Calculated properties

ordered Ge0.75Si0.25 [P3m1] by PET-OMat-S (machine-learned potential) (remark: without LO-TO splitting) => highest optical phonon frequency at Γ 380 cm-1
ordered Ge0.5Si2.5N4 [F-43m] by PBEsol (remark: without LO-TO splitting) => highest optical phonon frequency at Γ 960 cm-1
CdZnSe2 [P3m1], at 6 GPa by PW91 (remark: without LO-TO splitting) => highest optical phonon frequency at Γ 237 cm-1
Be3Cd3S4Se2 [P3m1] by PET-OMAD-S (machine-learned potential) (remark: without LO-TO splitting) => highest optical phonon frequency at Γ 614 cm-1